Computed values

| Crystal | Symmetry | System | Functional | Incompressibility [GPa] |
|---|---|---|---|---|
| ordered Cd0.25Hg0.75S0.5Te0.5 | R3m | - | MACE-MPA-0 (machine-learned potential) | 39 |
| Pb3ZrPd2 | Fmm2 | - | PET-OMAD-S (machine-learned potential) | 90 |
| ordered BeGeP1.5Sb0.5 | C2 | - | r2SCAN | 81 |
| RhFeTaTi | F-43m | - | MACE-MPA-0 (machine-learned potential) | 185 |
| Sr2PI | R-3m | - | PET-OMat-S (machine-learned potential) | 27 |
| LiIn2AsS2 | I-4m2 | - | PET-MAD-S 1.6+D3(BJ) (machine-learned potential) | 47 |
| BiPbRb | P63mc | - | SevenNet-0 (machine-learned potential) | 10 |
| ordered In0.75Ga0.25Sb | R-3m | - | MACE-MPA-0 (machine-learned potential) | 47 |
| In4AgAuNi2 | P2/m | - | r2SCAN | 89 |
| Al2Ru2TaGe | I4/mmm | - | PET-OMat-S (machine-learned potential) | 185 |
| Mn2N | P63/mmc | - | PET-OMat-S (machine-learned potential) | 348 |
| Ga2InBSb4 | R3m | - | r2SCAN | 56 |
| ordered LaCuAl0.5In0.5Ga2 | Pmm2 | - | r2SCAN | 84 |
| GeSnO3 | R3m | - | MACE-MPA-0 (machine-learned potential) | 90 |
| ScSb2O4Cl | P4/mmm | fixed LuSb2O4Cl cell | r2SCAN | 74 |
| IrPtBa2Sb2 | P-6m2 | - | r2SCAN | 68 |